Computed values

Compound  System  Method  Remark  Electron capture cross section by direct multiphonon emission at 300 K for the defect in charge state +1 [cm²]
silicon (Si)  substitutional S complexed with substitutional N (S_Si–N_Si), spin state with total moment 0 μB for defect charge +1 and 1 μB for defect charge 0  HISS + one-dimensional multiphonon theory with HSE06 coupling  depends on the cell's size; other routes probably dominate; such values missed their lab check badly, and real capture can be far faster  1.8e-14